First-principles data

PBE0-D3(BJ)//ωB97X-D3(BJ) run on gas-phase dissociative ionization e⁻ + Mg(OH)(OtBu) → Mg(OtBu)⁺ (rearranged) + OH + 2 e⁻ (remark: not checked against measurements) finished: thermochemical threshold energy at 0 K = 11.49 eV
PBE0-D3(BJ)//ωB97X-D3(BJ) run on the gas-phase dissociative electron attachment e⁻ + ReO3Br → ReO3⁻ + Br (remark: not checked against measurements) finished: thermochemical threshold energy at 0 K = 0.26 eV